Simulation summary

Calculations on the reaction Hhfac → hfac* + H* (by O-H scission; Hhfac = hexafluoroacetylacetone (enol)) on bare (0001) face of ruthenium (1.01 nm² periodic slab model) with r²SCAN+rVV10 yield an O–H separation at the saddle point for the bond that breaks of 1.34 Å and a lower bound for the imaginary normal-mode frequency of the first-order saddle point of 1347 cm⁻¹.

With r²SCAN+rVV10, we obtain for the reaction PhPO3H2 → C6H6O3P* + H* (by O-H scission; PhPO3H2 = phenylphosphonic acid) on bare (110) face of tungsten (1.13 nm² periodic slab model) an O–H separation at the saddle point for the bond that breaks of 1.16 Å, a lower bound for the imaginary normal-mode frequency of the first-order saddle point of 889 cm⁻¹ and a ZPE contribution to the energy of the transition state measured from the separated reactants of -0.27 eV.

Calculations on the etch step *OH + *OH → *O + H2O(g) (H2O forming from OH and a neighbouring OH; once the site has reacted with 2 HF) on pristine monoclinic HfO₂(001) (in-plane supercell area: 1.06 nm2) with r²SCAN+rVV10 (remark: the surface is metastable, as it has a lower form) yield a r(O-H) at the TS, bond formed of 1.11 Å, an interatomic O-H distance in the activated complex (bond cleaved by the reaction) of 1.32 Å, an O-Hf interatomic distance at the saddle point, shorter of two bonds the reaction breaks of 2.18 Å, an O-Hf interatomic distance at the saddle point, longer of two bonds the reaction breaks of 3.07 Å and a lower bound on the barrier's imaginary frequency along the reaction coordinate at the transition state of 160 cm⁻¹.

With r²SCAN+rVV10, we obtain for the reaction BuPO3H2 → O2P(OH)Bu* + H* (by O-H scission, on the surface's metal atoms; BuPO3H2 = butylphosphonic acid) on bare cubic TaN(100), distorted (1.54 nm² periodic slab model) (remark: a structure isn't fully relaxed; the ideal slab's distortion is peculiar to this cell) an O–H separation at the saddle point for the bond that breaks of 1.19 Å and a lower bound for the imaginary normal-mode frequency of the first-order saddle point of 1364 cm⁻¹.

Calculations on the reaction Hhfac → hfac* + H* (by O-H scission; Hhfac = hexafluoroacetylacetone (enol)) on bare (110) face of molybdenum (1.12 nm² periodic slab model) with r²SCAN+rVV10 yield an O–H separation at the saddle point for the bond that breaks of 1.26 Å and a lower bound for the imaginary normal-mode frequency of the first-order saddle point of 1446 cm⁻¹.

With r²SCAN+rVV10, we obtain for the etch step *OH + *OH → *O + H2O(g) (H2O forming from OH and a neighbouring OH; once the site has reacted with 2 HF) on bare r-TiO₂(110) (r = rutile) (in-plane supercell area: 1.15 nm2) (remark: sensitive to the slab's thickness) a r(O-H) at the TS, bond formed of 1.26 Å, an interatomic O-H distance in the activated complex (bond cleaved by the reaction) of 1.23 Å, an O-Ti interatomic distance at the saddle point, shorter of two bonds the reaction breaks of 2.11 Å, an O-Ti interatomic distance at the saddle point, longer of two bonds the reaction breaks of 2.66 Å and a lower bound on the barrier's imaginary frequency along the reaction coordinate at the transition state of 1284 cm⁻¹.